## CdMg₂Te₄Zn (Cm, No. 8)
BEEF-vdW results
bulk modulus B_0: 34 GPa